Computed values

compound & system & functional & remark & result \\
\hline
monoclinic ZrO$_2$ & technetium substituting for zirconium (TcZr), net magnetization 1 μB (q = -2), 2 μB (q = -3) & HISS & the spin is unsure; one charge is never the lowest (negative U); this method missed its lab check & triple acceptor level (2-/3-) above E$_v$ 5.98 eV; triple acceptor level (2-/3-) below E$_c$ 0.16 eV \\
A-type La$_2$O$_3$ & beryllium substituting for lanthanum (BeLa) & HSE06 hybrid DFT & - & closest beryllium–oxygen distance, charge state -1 1.59 Å; beryllium displacement from the lattice site in the -1 charge state 1.18 Å \\
single H atom adsorbed on Rh(211) with 1.7 preadsorbed hexafluoroacetylacetonate ligands per nm² & 1.78 nm² cell, hfac: hexafluoroacetylacetonate & rev-vdW-DF2 & this method missed its lab check on clean surfaces; the layer has a lower arrangement that the search missed; the search may have missed a lower arrangement of the layer & reaction energy of formation from gaseous H$_2$ -0.54 eV \\
the gas-phase abstraction MoO2Br2 + GeH3 → MoO2Br + GeH3Br & - & PW6B95-D3(BJ)//ωB97X-D3(BJ) & the same calculation in ωB97M-V missed its lab check on transition metals' reaction enthalpies & ΔH$_r$(T = 298 K) -1.5 kJ/mol \\